SnCr<sub>4</sub> (space group I4/m, #87) by OFR2 -> E<sub>f</sub> 0.23 eV atom⁻¹
NbHf<sub>2</sub>B<sub>6</sub> (space group P6/mmm, #191) by PET-MAD-S 1.6 (machine-learned potential) -> E<sub>f</sub> -1.01 eV atom⁻¹
Au<sub>5</sub>Mn (space group Amm2, #38) by DFT-HSE06 (remark: not the ground state; doubtful: it includes the strain energy of another functional's geometry) -> E<sub>f</sub> -0.11 eV atom⁻¹
BiIn<sub>2</sub>Zr<sub>12</sub>As (space group Fm-3, #202) by DFT-r2SCAN -> E<sub>f</sub> -0.34 eV atom⁻¹
Zn<sub>3</sub>SiSe<sub>2</sub>F<sub>6</sub> (space group P-3m1, #164) by SevenNet-l3i5+D3(BJ) (machine-learned potential) -> E<sub>f</sub> -1.87 eV atom⁻¹
Y<sub>2</sub>Co<sub>2</sub>CSn<sub>2</sub> (space group C2/m, #12) by PET-OMat-S (machine-learned potential) -> E<sub>f</sub> -0.49 eV atom⁻¹
Al<sub>2</sub>GaIn<sub>3</sub>Sb<sub>6</sub> (space group Cm, #8), Cm order with 67% unlike pairs by DFT-PBEsol -> E<sub>f</sub> -0.08 eV atom⁻¹
In<sub>5</sub>Au<sub>3</sub>Ag<sub>3</sub>Pt (space group P3m1, #156) by AM05 (remark: doubtful: it includes the strain energy of another functional's geometry) -> E<sub>f</sub> -0.04 eV atom⁻¹
Fe2CoNi (space group I4/mmm) by WC (remark: doubtful: it includes the strain energy of another functional's geometry) -> E<sub>f</sub> 0.01 eV atom⁻¹
V<sub>2</sub>RbCsN<sub>4</sub> (space group F-43m, #216) by MS-PBEl -> E<sub>f</sub> -0.67 eV atom⁻¹
MoMg<sub>3</sub>O<sub>6</sub> (space group R3, #146) by MS2 -> E<sub>f</sub> -2.57 eV atom⁻¹
ordered Cu2GeSe0.5S0.5Te2 (space group Cm) by DFT-r2SCAN -> E<sub>f</sub> -0.17 eV atom⁻¹